Crystal & Symmetry & System & Method & Remark & Result \\
\hline
antipolar orthorhombic (Pbca) ZrO2 with Pb on 6.25% of the cation sites and compensating vacancies on 3.12% of the O sites & - & stress-free, one quasi-random Zr30Pb2O62 cell & LDA & not checked against measurements & shortest axis of the pseudocubic unit cell 4.970 angstrom; intermediate edge length of the pseudocubic cell 5.071 angstrom; pseudocubic long-axis length 5.235 angstrom \\
bare AlN(10-10) & - & Si atom (in Cl3Si; bonded to 3 Cl, and to N of the surface) of reacted SiCl4 (split into Cl3Si (on Al and N) and Cl (on Al)), coverage 1.08 per nm² & r2SCAN ΔSCF on r2SCAN+rVV10 geometries & its lab check passed, but had no case like this; other products may be lower & Si 2p3/2 XPS binding energy referred to the vacuum level of the surface before adsorption and calibrated to a single measured peak 108.29 eV \\
gaseous Sn(OtBu)4 & - & name: tetrakis(tert-butoxo)tin & ωB97M-V without VV10//ωB97X-D3(BJ) & not checked against measurements & orientationally averaged static electronic polarizability 36.8 Å3 \\
clean TiN(100) surface & - & O atom (bonded to H and C, and to Ti of the surface) of intact adsorbed CF3COOH, coverage 0.86 per nm² & r2SCAN ΔSCF on r2SCAN+rVV10 geometries & its lab check passed, but had no case like this; at best metastable, as a reacted form is lower & O 1s core-level binding energy relative to E$_{F}$ (calibrated against one experimental peak) 533.76 eV \\
gas-phase dissociative electron attachment e⁻ + AlCl2(OiPr) → AlCl2⁻ + OiPr & - & - & ωB97M-V//ωB97X-D3(BJ) & not checked against measurements & thermodynamic threshold energy at 0 K 2.51 eV \\
dissociation of BiI$_{2}$ into BiI and I in the gas phase & - & - & r2SCAN-D4//ωB97X-D3(BJ) & not checked against measurements & bond dissociation energy at 0 K 1.75 eV \\
the gas-phase dissociative electron attachment e⁻ + C2F5CH2OH → CF3CFCH2OH⁻ + F & - & parent molecule: 2,2,3,3,3-pentafluoro-1-propanol & PBE0-D3(BJ)//ωB97X-D3(BJ) & not checked against measurements & thermodynamic threshold energy at 0 K 3.18 eV \\
beta-Si3N4 & P63/m & O on N's site next to interstitial O, in its lowest form at each charge & HSE06 & its two charges lie on unlike sites or axes; not checked against measurements & transition level ε(-/3-) measured from the VBM 5.56 eV; pressure coefficient of the (-1/-3) transition level relative to the valence band maximum 10 meV/GPa; shift per unit pressure of the (-1/-3) trap depth measured from the conduction band edge, E$_{C}$ − E$_{T}$ 4 meV/GPa \\
SiO$_{2}$/Si(001) (model 2) & - & O atom (bonded to 2 Si at 1.59 to 1.60 Å with an angle of 168°; 1.5 Å from the defect's centre; 0.3 Å into the amorphous SiO2 from the interface) at a regular Si-Si bond with added H and Cl (charge 0; 1.0 Å into the Si from the interface) in a stack & HSE06 ΔSCF & atoms' shifts narrowly missed their lab check; one small model of the interface & O 1s XPS peak shift toward higher binding energy from the average position inside the amorphous SiO$_{2}$ before the defect is introduced -0.42 eV \\
ZrCl$_{3}$(OSiH$_{3}$)(g) dissociating to ZrCl$_{3}$(g) and SiH$_{3}$O(g) & - & - & ωB97M-V//ωB97X-D3(BJ) & not checked against measurements & bond dissociation energy at 0 K 5.65 eV \\
bare Cu(111) & - & (cyclopentadienyl)tris(dimethylamido)hafnium adsorbed on a full inhibitor layer of hexafluoroacetylacetone (enol) (bound by Hhfac → C5HO2F6* + ½ H2; 2.7 per nm²), 1.48 nm² cell, gas at 10 Pa & transition-state theory on rev-vdW-DF2//r2SCAN+rVV10 & not checked against measurements; with estimated vibrations & log10(equilibrium coverage) of the molecularly adsorbed species at 250 °C, as a fraction of sites and with reactions neglected -11.0 \\
β-Ga2O3 & C2/m & N on O's site next to a vacancy of O, charge +1, on the Ga site with 4 O at 1.84 to 1.87 Å, the O site with 4 Ga at 1.87 to 2.08 Å and the O site with 4 Ga at 1.87 to 2.08 Å, atom: Ga with 4 O at 1.87 to 2.17 Å and 1 N at 1.94 Å, 1.9 Å from the defect & r2SCAN ΔSCF & such values missed their lab check, which had only other elements & Ga 2p BE shift referenced to the same crystallographic site in the pristine host 0.19 eV; Ga 2p core-level shift with respect to the site-averaged pristine bulk value 0.15 eV; initial-state term of ΔE$_{B}$(Ga 2p) (defective minus perfect crystal, same site) 0.36 eV; final-state contribution to the Ga 2p core-level shift relative to the same site in the perfect crystal -0.17 eV \\
rutile TiO2 with 1 Al for Ti and 1 Ta for Ti in 8 formula units & - & lowest arrangement found, (101) film clamped to the lattice of MoO2, space group P1, the ideal rutile cell's axes & PBEsol on r2SCAN+rVV10 geometries & this method missed its lab check; for one orientation of the dopants & a-axis high-frequency permittivity ε$_{∞}$ 5.76; electronic dielectric constant ε$_{∞}$ along b 5.97; high-frequency dielectric constant along c 7.30 \\
Mo(CO)₆ on Si-terminated tetragonal MoSi₂(112) with 19.4 preadsorbed Mo atoms per nm² & - & 1.65 nm² surface supercell & RPBE//rev-vdW-DF2 & the same calculation in rev-vdW-DF2 missed its lab check on clean surfaces; an adsorbed state may be short-lived & chemisorption or physisorption energy (negative if bound) -2.45 eV \\
bare ruthenium(0001) & - & reaction [C5H6O2]H* + HfCpCl3 → [C5H6O2]Hf(C5H5)Cl2* + HCl (HfCpCl3 = trichloro(cyclopentadienyl)hafnium) at a full inhibitor layer of acetylacetone (enol) (bound by Hacac → C5H7O2* + ½ H2; 2.5 per nm²), 1.57 nm² cell, gas at 10 Pa & transition-state theory on r2SCAN+rVV10 & not checked against measurements; from a constrained structure, not a true saddle; the products lie above the transition state; with estimated vibrations & base-10 logarithm of the per-site net rate in s⁻¹ at 150 °C, assuming no competing reactions -2.3; base-10 logarithm of the per-site net rate in s⁻¹ at 250 °C, assuming no competing reactions -1.7; base-10 logarithm of the per-site net rate in s⁻¹ at 350 °C, assuming no competing reactions -1.4 \\
substrate-free HfO$_{2}$ film 6 cation layers thick, cut parallel to the (-111) plane of the monoclinic P21/c crystal & - & bare & r2SCAN+rVV10 & the same calculation in HSE06 missed its lab check; the k-mesh can miss a band edge & IE from the bulk valence band edge (two-face mean) 7.29 eV \\